Calculated properties

With DFT (PBEsol), we obtain for CrTa2CN2 (I4/mmm, tetragonal) a V/N of 10 Å³/atom. With DFT (PBEsol), we obtain for VMnFeGa (P4222) a V/N of 11 Å³/atom. Calculations on Ba2InTe4 (P2_1/m, monoclinic) (+2% biaxial strain in the (001) plane) with DFT (r2SCAN) yield a V/N of 40 Å³/atom. With MACE-MPA-0 (machine-learned potential), we obtain for Mg3La3NiPd2 (P-62m) (+2% biaxial strain in the (10-10) plane) a V/N of 25 Å³/atom. With N12, we obtain for PdPt2NiGe2 (P3m1, trigonal) (at 4.5 GPa) a V/N of 14 Å³/atom. With PET-OMat-S (machine-learned potential), we obtain for TaCrW (P-4m2, tetragonal) a V/N of 16 Å³/atom. With r2SCAN+D3(BJ), we obtain for Hf2TaSe6 (R-3, rhombohedral) (-1.6% biaxial strain in the (0001) plane) a V/N of 23 Å³/atom. With hybrid DFT (HSE06), we obtain for Ba3ZnO4 (R-3c, rhombohedral) a V/N of 19 Å³/atom.